Calculated properties

PBEsol ΔSCF on r2SCAN+rVV10 geometries gives a surface Ru atom (bonded to 9 Ru, and to O of the adsorbate; level with the adsorbate-free surface's top heavy atom; one of 3 alike) beside the adsorbed product of the step Cu(acac)2 → Cu(acac)* + acac* on clean Ru(0001) (θ = 0.99 nm⁻²) (remark: its lab check passed, but had no case like this; the product may have lower forms) a Ru 3d5/2 core-level binding energy relative to EF (calibrated against one experimental peak) of 279.92 eV and a Ru 3d5/2 core-level shift with respect to the substrate line of -0.07 eV.